Computed values

- COS adsorbed at the bare (100) facet of TiN, molecularly adsorbed at 0.86 per nm²: r²SCAN+rVV10 d_min(S_ads-Ti_surf) 2.60 angstrom, d_min(O_ads-Ti_surf) 2.10 angstrom, d_min(C_ads-N_surf) 1.39 angstrom, largest change in S-C bond length on adsorption 0.167 angstrom, largest change in C-O bond length on adsorption 0.119 angstrom